Sn in +1% strained Si(001) in the presence of I (Δμ = 0 eV) by r2SCAN meta-GGA => clearing chemical potential -1.14 eV, distance in Δμ to the closest phase boundary 1 eV
Sn in −2% strained Ge(001) in the presence of Cl (Δμ = −0.2 eV) by VASP (PBE) => clearing chemical potential -0.689 eV, averaged surface stress -0.0194 N/m, distance in Δμ to the closest phase boundary 0.42 eV, segregation energy E_seg -0.261 eV